Within DFT (PBEsol), As2 Ca1 La1 Pd2 (space group P-3m1) (uniaxial strain ∥ [11-20]: +3.6%) (remark: doubtful) is found to have an E_strained − E_unstrained of 8.464 meV/atom.